Computed values

r2SCAN+rVV10 predicts that cubic SiGe(110) with a monoclinic NbSe$_3$(001) overlayer (remark: this method failed a lab check: work of separation) has a separation work of 1.21 J/m^2. r2SCAN+rVV10 gives tetragonal PbTiO$_3$(100) with a CsCl-type NdCd(110) overlayer (remark: this method failed a lab check: work of separation) a separation work of 2.33 J/m^2. r2SCAN+rVV10 predicts that orthorhombic Sc$_2$Te$_3$(001) with a cubic CdS(110) overlayer has a separation work of 0.94 J/m^2, a shortest film–substrate distance of 2.70 Å and an interfacial dipole of 0.01 eV. r2SCAN+rVV10 gives orthorhombic SrZnO$_2$(101) with an orthorhombic Nb$_2$B$_3$(010) overlayer (remark: this method failed a lab check: work of separation) a separation work of 2.54 J/m^2.